First-principles data

DFT-LDA predicts that a 2D form of alpha-ruthenium(III) iodide (R-3) (1-layer slab) has a density of states within about 0.2 eV of the Fermi level of 1.455 states/eV per atom. DFT (PBEsol) predicts that a (001)-oriented surface of Nb₁₁W (Immm) (4.9 Å thick) has a density of states within about 0.2 eV of the Fermi level of 0.822 states/eV per atom. HISS predicts that a (100)-oriented film of Pt₂ZnGa₂ (thickness ≈ 14 Å, indices referred to the ordered cell, In substituted for the outermost Ga) has a density of states within about 0.2 eV of the Fermi level of 0.281 states/eV per atom. HSE06 hybrid DFT predicts that a (10-10)-oriented film of Mg₂Ir₃Sb (thickness ≈ 8 Å, indices referred to the ordered cell, In substituted for the outermost Mg) has a density of states within about 0.2 eV of the Fermi level of 0.241 states/eV per atom. optPBE-vdW predicts that a (101)-oriented surface of Ag₃Cu₇ (P4/mmm) (11.2 Å thick) has a density of states within about 0.2 eV of the Fermi level of 0.266 states/eV per atom. BEEF-vdW predicts that the (010) surface of Au3In5Sb (Imm2) (7.0 Å film) has a density of states within about 0.2 eV of the Fermi level of 0.458 states/eV per atom. HSE06 hybrid DFT gives a (100)-oriented surface of Ca₄Sb₂N (I4/mmm) (7.1 Å thick) a density of states within about 0.2 eV of the Fermi level of 0.513 states/eV per atom. TM predicts that a (110)-oriented surface of Hf₅NbFe₄ (P4/mmm) (8.8 Å thick) has a density of states within about 0.2 eV of the Fermi level of 0.932 states/eV per atom. r2SCAN meta-GGA predicts that Sc₃SiN (P4/mbm) has a density of states within about 0.2 eV of the Fermi level of 0.820 states/eV per atom. r2SCAN meta-GGA gives the (111) surface of Ca2Rh6B (Fm-3m) (9.3 Å film) a density of states within about 0.2 eV of the Fermi level of 0.670 states/eV per atom. BEEF-vdW gives Sc5SnBi4 (I4/m) a density of states within about 0.2 eV of the Fermi level of 0.323 states/eV per atom. DFT (PBEsol) predicts that the (001) surface of Hf3Ti2N5 (I4/mmm) (11.0 Å film) has a density of states within about 0.2 eV of the Fermi level of 0.433 states/eV per atom. r2SCAN meta-GGA predicts that Pd5Zn2Al (I4/mmm) has a density of states within about 0.2 eV of the Fermi level of 0.273 states/eV per atom. r2SCAN meta-GGA predicts that a (110)-oriented surface of Zr₂VTe₄ (C2/m) (11.2 Å thick) has a density of states within about 0.2 eV of the Fermi level of 0.399 states/eV per atom, a spin polarisation near the Fermi level of 22.06 % and a largest spin moment on one atom of 2.557 μB. r2SCAN meta-GGA gives SrMgAgZn (R3m) a density of states within about 0.2 eV of the Fermi level of 0.532 states/eV per atom and a mean Fermi velocity of 6.577 10⁵ m/s. r2SCAN+SOC predicts that a (11-20)-oriented surface of Y₃PtZn₂ (P-3m1) (9.8 Å thick) has a density of states within about 0.2 eV of the Fermi level of 0.609 states/eV per atom. r2SCAN meta-GGA predicts that Nb₄W₂Mo₃ (P-3m1) has a density of states within about 0.2 eV of the Fermi level of 0.509 states/eV per atom. mBEEF gives a (010)-oriented surface of titanium aluminide (TiAl) (Pmma) (17.4 Å thick) a density of states within about 0.2 eV of the Fermi level of 0.970 states/eV per atom. DFT-LDA predicts that MoCo₃Al₂ (P4/mmm) has a density of states within about 0.2 eV of the Fermi level of 0.493 states/eV per atom. HISS gives a (101)-oriented film of RuIrCu (thickness ≈ 10 Å, Ni substituted for the outermost Cu) a density of states within about 0.2 eV of the Fermi level of 0.627 states/eV per atom. DFT (PBEsol) predicts that a (100)-oriented surface of Co₄Ni₅ (I4/mmm) (14.7 Å thick) has a density of states within about 0.2 eV of the Fermi level of 1.146 states/eV per atom, a spin polarisation near the Fermi level of -70.14 % and a largest spin moment on one atom of 1.927 μB. BEEF-vdW predicts that a (001)-oriented surface of trirutile WV₂O₆ (17.2 Å thick) has a density of states within about 0.2 eV of the Fermi level of 0.553 states/eV per atom and a largest spin moment on one atom of 1.596 μB. HSE06 hybrid DFT gives a (001)-oriented surface of TiPt₂Zn₂ (C2/m) (4.4 Å thick) a density of states within about 0.2 eV of the Fermi level of 0.424 states/eV per atom. HSE06 hybrid DFT predicts that a (110)-oriented surface of FeZn (P4/mmm) (8.9 Å thick) (remark: doubtful: the cells may be in different spin or electronic states, so their differences needn't come from the stated change) has a density of states within about 0.2 eV of the Fermi level of 0.225 states/eV per atom, a spin polarisation near the Fermi level of -16.24 % and a largest spin moment on one atom of 3.103 μB.